DFT results

Task: estimate the r²SCAN result for tetragonal NbHfCN (#123).
Answer: average volume per atom 11.4 Å³/atom

Q: What does HSEsol give for orthorhombic SnAs3 (#25)?
A: The average volume per atom is 21.7 Å³/atom.

Q: What does PBEsol+D3(BJ) give for orthorhombic CsPS3 (#71) (remark: doubtful: it relaxed to a cell whose proportions differ from the given one's by over 8%)?
A: The average volume per atom is 26.3 Å³/atom.

Q: What does GGA-PBEsol give for rhombohedral La4Ba3O9 (#148)?
A: The average volume per atom is 19.4 Å³/atom.

Q: What does WC give for tetragonal PdSc2Si2 (#127)?
A: The average volume per atom is 16.6 Å³/atom.

Q: What does vdW-DF2 give for tetragonal HfMgK2Te4 (#121)?
A: The average volume per atom is 37.7 Å³/atom.

Task: estimate the DFT-LDA result for tetragonal Ta2ScLuO8 (#119).
Answer: average volume per atom 13.1 Å³/atom

Q: What does r²SCAN give for In5Ga2N3As4 (R3m)?
A: The average volume per atom is 21.1 Å³/atom.

Q: What does PET-MAD-S 1.6+D3(BJ) (machine-learned potential) give for tetragonal ordered Mg0.6Zn0.4O (#139)?
A: The average volume per atom is 9.3 Å³/atom.

Task: estimate the r2SCAN+SOC result for orthorhombic PtNa2S2 (#36).
Answer: average volume per atom 20.0 Å³/atom

Q: What does PET-OMAD-S (machine-learned potential) give for Pb4SnSe5 (R-3m)?
A: The average volume per atom is 28.0 Å³/atom.

Task: estimate the PET-MAD-S 1.6 (machine-learned potential) result for triclinic LaO2 (#2).
Answer: average volume per atom 15.8 Å³/atom

Task: estimate the HISS result for orthorhombic GaAg2SrGe (#44).
Answer: average volume per atom 22.0 Å³/atom

Q: What does GGA-PBEsol give for trigonal ordered Hg0.25Mg0.75Se0.75Te0.25 (#156) (+1.2% biaxial strain in the (11-20) plane)?
A: The average volume per atom is 28.6 Å³/atom.

Q: What does rVV10 give for monoclinic ordered Al2S2Te0.5Se0.5 (#8) (-3% biaxial strain in the (100) plane)?
A: The average volume per atom is 22.7 Å³/atom.

Q: What does DFT-LDA give for LaYAl2 (Amm2)?
A: The average volume per atom is 25.8 Å³/atom.